First-principles data

Compound; Symmetry; Theory; Refractive index n (HSE06); Birefringence Δn calculated with HSE06
tetragonal BaSrNi4V4O16; I-4c2; HSE06, on the structure from r2SCAN+U, of the electrons alone, at long wavelengths; 2.054; 0.029